Task: estimate the r2SCAN+rVV10 result for Zn3Sn3P4 [P-1].
Answer: calculated energy gap 0.09 eV